Computed values

At the HSE06 level, BaAgHgAlS4 [I-4] shows a net magnetic moment of 0.00 μB per atom.
According to r2SCAN, TcSi₂CN₃ [Pnma, No. 62] has a net magnetic moment of 0.00 μB per atom.
According to r2SCAN, PdCr2O6 [Cmmm] (remark: the magnetic order is undecided) has a net magnetic moment of 0.22 μB per atom.
According to r2SCAN+rVV10, Na₂H₃IO₆ [R3, No. 146] has a net magnetic moment of 0.00 μB per atom.
According to r2SCAN, SiO₂ [I4₁/amd, No. 141] has a net magnetic moment of 0.00 μB per atom.
According to r2SCAN, Ba₅Ta₂₄O₆₃(BO₃) [P1, No. 1] (remark: the magnetic order is undecided) has a net magnetic moment of 0.01 μB per atom.
According to r2SCAN, Yb5(PO4)3(OH) [P63] has a net magnetic moment of 0.00 μB per atom.
At the r2SCAN level, MgWO4·H2O [P-1] shows a net magnetic moment of 0.00 μB per atom.
At the r2SCAN+rVV10 level, CaO₃ [Aea2, No. 41] shows a net magnetic moment of 0.00 μB per atom.
At the r2SCAN level, BiTaO₅ [Cc, No. 9] shows a net magnetic moment of 0.00 μB per atom.
At the r2SCAN level, TaNb2AuC2S [P-6m2] shows a net magnetic moment of 0.00 μB per atom.
According to r2SCAN+rVV10, Ba₂AgC₁₂Bi₂ [Pmma, No. 51] has a net magnetic moment of 0.00 μB per atom.
According to r2SCAN+rVV10, Bi₂GeS₄ [R3̄m, No. 166] has a net magnetic moment of 0.00 μB per atom.
According to r2SCAN, ilmenite-type MgSnO₃ has a net magnetic moment of 0.00 μB per atom.
At the r2SCAN level, Hf2SbN [P63/mmc] shows a net magnetic moment of 0.00 μB per atom.
According to HSE06+D3, GeSi₇C₈ [P6₃mc, No. 186] has a net magnetic moment of 0.00 μB per atom.
At the r2SCAN level, MgZn2O3 [Immm] shows a net magnetic moment of 0.00 μB per atom.
According to r2SCAN, MgZrZn₄ [F4̄3m, No. 216] has a net magnetic moment of 0.00 μB per atom.
At the r2SCAN level, Ca4Cd3ZnHf8O24 [Pm] shows a net magnetic moment of 0.00 μB per atom.
At the r2SCAN+rVV10 level, La₃WO₆Cl₃ [P6₃/m, No. 176] shows a net magnetic moment of 0.00 μB per atom.
According to r2SCAN, Ga₃AlN₄ [I4̄2m, No. 121] has a net magnetic moment of 0.00 μB per atom.
At the r2SCAN level, LiTi₃CN₃ [Pmmm, No. 47] shows a net magnetic moment of 0.00 μB per atom.
At the r2SCAN+rVV10 level, RbPt₂In₃ [P4/nmm, No. 129] shows a net magnetic moment of 0.00 μB per atom.
At the r2SCAN level, SrNi₄B [P6/mmm, No. 191] shows a net magnetic moment of 0.00 μB per atom.